Simulation summary

When Tl2SrO2 in R-3m is calculated with r2SCAN + SOC, the spin splitting of the valence band is 0.00 meV, the valence-band spin-splitting constant is 0.00 eV Å, the spin splitting of the conduction band is 0.00 meV and the spin-splitting strength α in the conduction band is 0.00 eV Å. We ran r2SCAN meta-GGA on Ti3TaFe8 in R3m and found that its mean atoms-in-molecules (AIM) charge on Ti is 1.31 e, its mean atoms-in-molecules (AIM) charge on Ta is 0.75 e and its mean atoms-in-molecules (AIM) charge on Fe is -0.58 e.